## LaAl6 intermetallic (Pm-3m)
MACE-MPA-0 (machine-learned potential) results
cell volume per atom: 31.4 A^3/atom

## SrCo2Ge2 (I4/mmm)
DFT-PBE results
cell volume per atom: 17.8 A^3/atom

## MgCdHg3Se5 (Imm2)
DFT-PBEsol results
cell volume per atom: 28.1 A^3/atom

## tungsten titanium silicide (WTiSi2) (Imm2), uniaxially strained by +1% along [001]
DFT-PBEsol results
cell volume per atom: 14.5 A^3/atom